At the RPBE level, the Li-rich antiphase boundary on (1 0 0) with displacement vector 1/2[1 -1 0] in L12 Al3Li (remark: not checked against measurements) shows a γ_APB at μ_Al = μ_Al(elemental) of 0.153 J/m².

According to LAK on r2SCAN geometries, P63mc GaN containing 1.2×10²¹ cm⁻³ of Zn_Ga substitutional defects (2.78% of Ga sites) (periodic array of neutral dopants, at the undoped r2SCAN lattice, no spin-orbit coupling) (remark: the same calculation in HSE06 missed its lab check) has a calculated bandgap shift upon doping, measured between the host-like band edges of -0.090 eV.

According to HSE06 on r2SCAN geometries, an O atom (bonded to 1 In, 2 Ga and 1 Zn; 3.28 Å from the defect) at an O vacancy (charge 0; the missing O was bonded to 2 Ga and 1 Zn; nearest metals Zn at 1.5 Å, Ga at 1.6 Å, Ga at 2.3 Å, Ga at 2.5 Å and Ga at 3.4 Å) in amorphous In-Ga-Zn oxide (In:Ga:Zn = 2:1:1) (remark: such values missed their lab check; a learned potential made the glass) has a C_Q (e²qQ/h) of ¹⁷O of -1.72 MHz.

According to DFT-r2SCAN, Al diffusion via vacancies in NbC [Fm3̄m] (on C's site, paired with a vacancy of C) has a QTAIM (Bader) net atomic charge of Al at the saddle point of 0.79 e, a local magnetic moment on Al in the transition state of 0.0 μB, a transition-state relaxation volume of 15.9 Å^3, a closest Al-C contact in the saddle-point configuration of 1.94 Å and a closest Al-Nb contact in the saddle-point configuration of 2.42 Å.

According to DFT-HSE06, P21/c ZrO₂ with 18.8% of the cations replaced by Al, charge-balanced by O vacancies at 4.69% site concentration (stress-free, one quasi-random Zr26Al6O61 cell) (remark: not checked against measurements) has a shortest cell edge in the pseudocubic setting of 5.072 Å, a middle pseudocubic lattice parameter of 5.129 Å and a maximum pseudocubic lattice parameter of 5.252 Å.

At the DFT (LDA) level, wurtzite Al₀.₆₇Sc₀.₃₃N with Ti on 2.08% of the cation sites and C on 2.08% of the anion sites (stress-free, one quasi-random Al31Sc16TiCN47 cell, single domain) (remark: the same calculation in r2SCAN+rVV10 missed its lab check) shows a piezoelectric coefficient d33 of 37.3 pm/V, a piezoelectric coefficient d31 of -13.0 pm/V, a piezoelectric coefficient d15 of -2.3 pm/V and a thin-film piezoelectric coefficient d33,f along c, substrate-clamped of 16.66 pm/V.

According to harmonic transition-state theory on r2SCAN+rVV10//rev-vdW-DF2, the reaction Mo((CH3)3CN)* + O* → Mo(CH3C(CH2)(CH3)N)* + OH* on Mo(110) (remark: the same calculation in rev-vdW-DF2 missed its lab check on barriers; the barrier may be far too high, as the path may not begin at the reactant's lowest pose) has a log10 of the reverse rate coefficient in s⁻¹ per surface site at 300 °C, for unit coverages of the reacting species of 5.2.

According to harmonic transition-state theory on r2SCAN+rVV10//rev-vdW-DF2, O₂* → 2 O* on O-precovered Ru(101̄5) (8.9 O/nm²) (1.35 nm² cell) (remark: the same calculation in rev-vdW-DF2 missed its lab check on clean surfaces' barriers; the layer rearranges into a higher form than its reference, and a lower one may exist; the search may have missed a lower arrangement of the layer) has a log₁₀ of the forward rate constant kf (s⁻¹) at 200 °C of 8.1, a log₁₀ of the forward rate constant kf (s⁻¹) at 300 °C of 8.9, a log₁₀ of the forward rate constant kf (s⁻¹) at 400 °C of 9.6 and a log10 of the reverse rate coefficient in s⁻¹ per surface site at 300 °C, for unit coverages of the reacting species of -9.2.

According to r2SCAN-D4/SMD//B3LYP-D4, the Si-Si bond-breaking attack of HF₂⁻(aq) on the SiH₂(OH)-Si(OH)₃ cluster model of silicon (3 further explicit waters, etchant at 1 mol/L, associative path) (remark: this method missed its lab check) has a relative Gibbs energy of IM3 at 25 °C (bond broken, new group bound to the center, separated reactants = 0) of 58.9 kJ/mol, a Gibbs energy of the fourth intermediate relative to the separated reactants (with the bond broken and a new group on the center, 25 °C) of 59.5 kJ/mol, a ΔG(TS5) vs. separated reactants (2 H transfers, 25 °C) of 45.0 kJ/mol and a product-complex free energy at 25 °C, referenced to the free reactants of -143.3 kJ/mol.

At the DFT-PBEsol level, Ir [Fm3̄m] (under a constant hydrostatic tension of 2 GPa, in tension along [100], other stresses relaxed, stress and strain counted from the hydrostatic state) (remark: past the first instability in r2SCAN) shows a true tensile stress σ at ε = 12.5% of 43.9 GPa, a true tensile stress σ at ε = 15% of 47.4 GPa, a true tensile stress σ at ε = 17.5% of 49.7 GPa, a true tensile stress σ at ε = 20% of 50.9 GPa, a true tensile stress σ at ε = 22.5% of 51.4 GPa and a true tensile stress σ at ε = 25% of 51.6 GPa.

According to rev-vdW-DF2 on r2SCAN+rVV10 geometries, the reaction Se-Se + HF → Se-F + H-Se of one molecule with one Se-Se bond in GeSe₂ in non-crystalline form (lowest found in a search over such bonds) (remark: barely checked against measurements; a learned potential made the glass; probably about 0.2 eV too low, to judge by coupled cluster on molecules) has a reaction barrier measured from the free molecule and the empty glass of 0.81 eV.

According to r2SCAN ΔSCF on r2SCAN+rVV10 geometries, a C atom (in C5H10O2; bonded to 3 H and C; one of 3 alike) of reacted tBuCOOH (turned into C6H13O2 (with CH3 from the slab, on Si)) on amorphous SiO2 with 4.1 Si-CH3 per nm² (coverage 0.69 per nm²) (remark: not checked against measurements; one small patch, and a learned potential made the glass; other products may be lower) has a core-level C 1s binding-energy shift (relative to C bonded to 3 H and C in gaseous tBuCOOH) of -1.23 eV, an initial-state part of the C 1s shift (relative to C bonded to 3 H and C in gaseous tBuCOOH) of -0.50 eV and a final-state (screening) part of the C 1s shift (relative to C bonded to 3 H and C in gaseous tBuCOOH) of -0.73 eV.